Simulation summary

Ta(CH3)Cl* → Ta(CH3)* + Cl* on the Al-terminated Al3Ta(110) surface by rev-vdW-DF2 => length of the breaking Ta-Cl bond in the transition state 3.79 Å, magnitude of the imaginary frequency at the transition state in the rigid-slab approximation 34 cm⁻¹, net Bader charge of the adsorbate at the transition state -1.04 e, zero-point vibrational energy correction to the forward reaction barrier -0.02 eV
Ta(HCl)(NH)Cl3* decomposition to Ta(NH)Cl3* and HCl* over the N-terminated (10-11) facet of epsilon-TaN by rev-vdW-DF2 (remark: a reactant or product has no intact minimum) => length of the breaking Ta-Cl bond in the transition state 3.33 Å, magnitude of the imaginary frequency at the transition state in the rigid-slab approximation 27 cm⁻¹, net Bader charge of the adsorbate at the transition state -0.93 e, zero-point vibrational energy correction to the forward reaction barrier -0.02 eV